DFT (PBEsol) gives Ba<sub>2</sub>MnB<sub>2</sub>O<sub>6</sub> [C2/m] (AFM stacking of FM (110) layers) a largest local magnetic moment (spin contribution) of 4.100 Bohr magnetons and an energy relative to the FM-initialized state of -14.28 meV per Mn atom. hybrid DFT (HSE06) gives Gd<sub>2</sub>MoO<sub>2</sub> [I4/mmm] (+2% strain applied along the [001] axis) a largest local magnetic moment (spin contribution) of 6.866 Bohr magnetons. hybrid DFT (HSE06) predicts that Ti2Cu3 [I4/mmm] (-0.5% biaxial strain in the (001) plane) (remark: doubtful: the k-mesh, or the interpolation on it, may be too coarse) has a largest local magnetic moment (spin contribution) of 0.584 Bohr magnetons. DFT (PBEsol) predicts that ScMnCl<sub>5</sub> [C2/c] has a largest local magnetic moment (spin contribution) of 4.240 Bohr magnetons.